Calculated properties

formula	space group	functional	calculated bandgap energy [eV]
PdNi4Zn5	No. 123	PBEsol+DMFT	0.0